monoclinic Hf3CN2 (C2/m), C2/m order with 39% unlike pairs; PET-OMAD-S (machine-learned potential); energy relative to the C2/m ordering with 44% unlike pairs 6.723 meV/atom